1. a free-standing (101) film of 8 cation layers cut from polar orthorhombic (Pca21) ZrO2, polar axis c, in-plane lattice relaxed, with areas as cut, with 1 × (OH⁻ added on the positive face and H⁺ added on the negative face) per 37 Å² cell: r2SCAN+rVV10 (remark: not checked against measurements; rough, as the bare film leaves this phase) E(products) − E(reactants) per pair of charges put on the faces when the bare slab takes up H<sub>2</sub>O -3.283 eV
2. slab model of the orthorhombic Pca21 Hf<sub>0.5</sub>Zr<sub>0.5</sub>O<sub>2</sub> (001) surface (free-standing, 6 cation layers), polar c axis, alternating Hf/Zr planes, 1 × (F⁻ added to the positive face, O → F on the negative face) per 26 Å² surface cell: PBEsol on r2SCAN+rVV10 geometries (remark: not checked against measurements; rough, as the bare film leaves this phase) energy change relative to the clean slab per surface charge pair added, with HF uptake and H<sub>2</sub>O release (negative if favourable) -1.732 eV
3. slab model of the orthorhombic Pca21 HfO<sub>2</sub> (001) surface (free-standing, 4 cation layers), polar direction [001], 1×2 periodicity, 1 O²⁻ relocated per 52 Å² cell (negative face → positive face, by as-cleaved polarity): PBEsol on r2SCAN+rVV10 geometries (remark: not checked against measurements; the film left that phase as it relaxed, and what it became depends on the search; rough, as the bare film leaves this phase) ΔE per added surface charge pair vs. the bare slab (ΔE < 0 is favorable) -0.064 eV